Simulation summary

Formula  Functional  Remark  Result
elementary step CH₃NC(CH₃)NCH* + * → CH₃NC(CH₃)NC* + H* on Rh(111)  r²SCAN+rVV10//rev-vdW-DF2  the same calculation in rev-vdW-DF2 missed its lab check; no saddle, as the path falls straight to the products; the slab's lower magnetic state isn't used  energy of the highest point on the proposed path relative to the adsorbed reactant 0.59 eV
Cl loss from SiClF₂* to give SiF₂* and Cl* on Si-terminated C49-TiSi₂(021) (a axis shortest, b axis longest)  RPBE//rev-vdW-DF2  no saddle was found on the path  energy of the highest point on the proposed path relative to the adsorbed reactant 0.41 eV
cleavage of chlorine from surface-bound Al(CH₃)BrCl, with Al(CH₃)Br and Cl both staying adsorbed, on Al₃Ta(110) terminated by aluminum  rev-vdW-DF2  this method missed its lab check; no saddle was found on the path; the top lies below the separated reactants or products  energy of the highest point on the proposed path relative to the adsorbed reactant 0.37 eV; maximum energy along the proposed reaction path, relative to the gas-phase reactant -1.68 eV
NiF* -> Ni* + F* on Ni/Si-terminated NiSi (111)  rev-vdW-DF2  this method missed its lab check; a bond is so stretched that an adsorbate may be little more than its pieces; no saddle was found on the path  energy of the highest point on the proposed path relative to the adsorbed reactant 0.00 eV